DFT results

| Compound | Symmetry | System | Method | Remark | Result | experimental value |
|---|---|---|---|---|---|---|
| orthorhombic Bi2S3 | - | freestanding sheet, 2L | LDA | - | m_h* (harmonic average over directions) 0.987 m₀ | - |
| Zn4SO3 | P3m1 | - | MACE-MPA-0 (machine-learned potential) | doubtful: the cell and its end members may not have kept one structure | mixing enthalpy with respect to P63mc ZnO and P63mc ZnS 95.65 meV atom⁻¹ | - |
| Ga6P2As3Sb | P3m1 | Ga-site Si (site 1 of 6), site fraction 1/18 | WC | - | theoretical energy gap between occupied and unoccupied states 0.000 eV | - |
| Ge4S2SeTe | Pm | freestanding sheet, 2L | HSE06@PBE | doubtful | CBM depth below vacuum 3.5 eV | - |
| GeTiO4 | Pmmm | - | rigid-ion Morse (force field) | - | bulk modulus 253 GPa | - |
| NbTi5(010) surface | Cm | film thickness 7.1 Å | r2SCAN | - | N(E) within ~0.2 eV of E_F 1.087 states/eV per atom | - |
| PdCoSi2(100) surface | P2_1 | film thickness 13.9 Å | PBE | - | surface formation energy 0.8 J/m2 | - |
| Cd3SeTe2(100) surface | I-4m2 | film thickness 9.0 Å | PBE+D3(BJ) | doubtful: it includes the strain energy of another functional's geometry | surface formation energy 0.4 J/m2 | - |
| ordered SbSn1.75Ge0.25 | P2 | - | PBEsol | - | average distance between Sn and its 6 nearest neighbours 3.055 Å; average distance between Ge and its 6 nearest neighbours 2.949 Å | - |
| ScInO3 | P-3m1 | - | MACE-MPA-0 (machine-learned potential) | - | C44 67.12 GPa; maximum zone-centre vibrational frequency of the computational cell 541.5 cm-1 | - |
| ordered Sn0.25Si0.25Ge0.5(11-20) surface | P3m1 | 4.1 Å slab, dangling bonds saturated with H | PBEsol | - | CBM depth below vacuum 2.9 eV | - |
| ZnPbO2 | P4mm | freestanding sheet, 1L nanosheet | r2SCAN+rVV10 | doubtful | CBM depth below vacuum 2.2 eV | - |
| vacancy-ordered double perovskite Rb2TeCl6(111) surface | - | film thickness 18.3 Å | r2SCAN | - | theoretical minimum direct energy gap 2.989 eV | - |
| rock-salt AgCl(001) surface | Fm-3m | film thickness 16.9 Å | PBEsol | - | CBM depth below vacuum 4.4 eV | AgCl (Fm-3m): electron affinity = 3 eV |
| CdSiN2 | R3m | N-site S (4-fold site), site fraction 1/14 | PBE+D3 | doubtful: it includes the strain energy of another functional's geometry | ΔE_sub 1.1 eV | - |
| VWMo2S8 | Pmm2 | - | PBE | - | N(E) within ~0.4 eV of E_F 0.240 states/eV per atom | - |
| ordered Ga0.5Al0.5Sb | Cm | - | LDA | doubtful: it includes the strain energy of another functional's geometry | E_form -0.1 eV per atom | - |
| spinel MnSc2Se4 | - | neutral Sc monovacancy, supercell size: 28 atoms | r2SCAN | - | theoretical max. energy gap near E_F 0.713 eV; theoretical energy gap between occupied and unoccupied states 0.000 eV | - |
| TiZr2HfO8 | P-42m | neutral Ti interstitial, pure-element reservoirs, 24-atom supercell | rSCAN | doubtful: it includes the strain energy of another functional's geometry | formation enthalpy 1.8 eV | - |
| cubic ZnSe(110) surface | - | film thickness 12.0 Å | LDA | doubtful: it includes the strain energy of another functional's geometry | surface formation energy 0.5 J/m2 | surface energy = 0.6 J/m² ((110) face, fracture energy, fracture experiments) |
| B6N3SbP2 | P31m | - | PET-OMAD-S (machine-learned potential) | - | volume 10 Å3/atom | - |
| Nb4C3 | R-3m | C-site B (site 2 of 2), site fraction 1/12 | PBE | - | N(E) within ~0.4 eV of E_F 0.389 states/eV per atom | - |
| Bi2SeS2 | Pnma | - | PBEsol | - | transverse sound velocity v_t of the polycrystalline aggregate 1.367 km s⁻¹; Debye temperature from elastic constants 155.7 K | - |
| PbSnGeSiO8 | P2 | - | PBEsol | doubtful | m_h* (harmonic average over directions) 2.952 m₀ | - |